A neutral Ca-site vacancy in Ca<sub>2</sub>MgRh<sub>2</sub> in Immm, orthorhombic (in the calcium-rich limit) was studied in DFT (r2SCAN), where its energy of formation equals 3.2 eV.
Within DFT (r2SCAN), a neutral O-site vacancy in cadmium metaarsenate in P-31m, trigonal (in the oxygen-rich limit) is found to have an energy of formation of 4.0 eV.